When Ag_{Si} in alpha-quartz silica (M_tot = 1 μ_B at q = -2, M_tot = 0 μ_B at q = -3, metastable state at q = -2) is calculated with HISS (remark: an unsure charge correction; one vibration describes it poorly; such values missed their lab check), the Huang Rhys factor (charge -2, from the geometry of charge -3) is 97, the effective phonon energy (charge -2, along the -2/-3 configuration coordinate) is 15 meV, the Huang Rhys factor (charge -3, from the geometry of charge -2) is 47, the effective phonon energy (charge -3, along the -2/-3 configuration coordinate) is 26 meV, the emission width at 0 K (electron capture at charge -2) is 0.49 eV and the emission width at 0 K (hole capture at charge -3) is 0.51 eV. We ran DD-r2SCAN on As on Ge's site next to Bi on Ge's site in diamond-cubic Ge in Fd-3m (net spin 1 μB at charge +1 and 0 μB at charge 0) (remark: one charge is never the lowest (negative U); it has rearranged away from the named sites; one vibration describes it poorly; from an extrapolated curve; such values missed their lab check) and found that its Huang Rhys factor (charge +1, from the geometry of charge 0) is 58 and its Huang Rhys factor (charge 0, from the geometry of charge +1) is 45. We ran HISS on interstitial H in zinc-blende CdTe in F-43m (net spin 1 μB at charge 0 and 0 μB at charge -1) (remark: one charge is never the lowest (negative U); one vibration describes it poorly; such values missed their lab check) and found that its Huang Rhys factor (charge 0, from the geometry of charge -1) is 68, its effective phonon energy (charge 0, along the 0/-1 configuration coordinate) is 13 meV, its effective phonon energy (charge -1, along the 0/-1 configuration coordinate) is 15 meV and its emission width at 0 K (hole capture at charge -1) is 0.10 eV. We ran HSE06 on the Al_{Zn}–O_{i} complex in IGZO in P2/m (cation-ordered cell, M = 0 μB at charge +1, M = 1 μB at charge 0, metastable structure in charge state +1) (remark: a lower electronic state was found; one charge is never the lowest (negative U); one vibration describes it poorly; from an extrapolated curve; such values missed their lab check) and found that its Huang Rhys factor (charge 0, from the geometry of charge +1) is 110.